Computed values

Formula	Symmetry	System	Theory	Remark	Result
Sc2STe2	R-3m, no. 166	+1.6% biaxial strain parallel to (0001)	r2SCAN+rVV10	-	strain energy per atom 4.124 meV/atom; mean in-plane stress (negative in compression) 1.637 GPa
Ta2RuPt	Cmmm, no. 65	+0.8% [001] uniaxial strain	MACE-MPA-0 (machine-learned potential)	doubtful	strain energy per atom 0.452 meV/atom; stress along the uniaxial loading direction (positive for tension) 1.134 GPa
Mn4Ni5	I4/mmm	-1.5% biaxial strain in the (001) plane	MEAM (force field)	not the ground state	strain energy per atom 3.182 meV/atom; mean in-plane stress (negative in compression) -3.010 GPa
Ba2CoB2O6	R-3m	+3.6% biaxial strain in the (0001) plane	DFT-r2SCAN	doubtful	strain energy per atom 27.93 meV/atom
MoNi4	I4/m, no. 87	-1.5% [110] uniaxial strain	PET-OMat-S (machine-learned potential)	-	strain energy per atom 1.701 meV/atom; stress along the uniaxial loading direction (positive for tension) -3.070 GPa
wurtz-stannite AgCd2GaS4	-	-1.2% [001] uniaxial strain	PET-OMAD-S+D3(BJ) (machine-learned potential)	-	strain energy per atom 0.756 meV/atom; stress along the uniaxial loading direction (positive for tension) -0.898 GPa
Ba2ScNbO6	Amm2, no. 38	-4.5% biaxial strain parallel to (010)	PET-OMat-S (machine-learned potential)	-	strain energy per atom 53.49 meV/atom; mean in-plane stress (negative in compression) -14.20 GPa
Cu2GaAlO4	P-3m1, no. 164	+1.6% biaxial strain parallel to (0001)	DFT (LDA)	-	strain energy per atom 5.086 meV/atom; mean in-plane stress (negative in compression) 4.871 GPa
delta-Pd2Al3	P-3m1, no. 164	-2% [1-100] uniaxial strain	MEAM (force field)	-	strain energy per atom 1.872 meV/atom; stress along the uniaxial loading direction (positive for tension) -2.022 GPa
Zr8C4O	P-4m2, no. 115	+1% biaxial strain parallel to (001)	SevenNet-0 (machine-learned potential)	-	strain energy per atom 3.098 meV/atom; mean in-plane stress (negative in compression) 3.147 GPa
Zr6MoWN12	Cm, no. 8	+1% [010] uniaxial strain	DFT-PBEsol	-	strain energy per atom 1.168 meV/atom; stress along the uniaxial loading direction (positive for tension) 3.217 GPa
AgZnGaSe3	Cm, no. 8	+1% [010] uniaxial strain	DFT-r2SCAN	-	strain energy per atom 0.478 meV/atom; stress along the uniaxial loading direction (positive for tension) 0.624 GPa
Ag12CuIn3	P4/mmm, no. 123	-1.2% [110] uniaxial strain	DFT-r2SCAN	doubtful	strain energy per atom 0.867 meV/atom
InAl4N2P3	R3m, no. 160	(0001) in-plane biaxial strain of +2%, no out-of-plane cell relaxation	optPBE-vdW	-	strain energy per atom 9.233 meV/atom; mean in-plane stress (negative in compression) 4.078 GPa
CoNiAl2	Pmma, no. 51	+2% biaxial strain parallel to (010)	EAM (force field)	-	strain energy per atom 7.697 meV/atom; mean in-plane stress (negative in compression) 5.569 GPa
ordered In0.4Ga0.6N	R3m, no. 160	+0.5% [11-20] uniaxial strain	PET-MAD-S 1.6 (machine-learned potential)	-	strain energy per atom 0.197 meV/atom; stress along the uniaxial loading direction (positive for tension) 1.006 GPa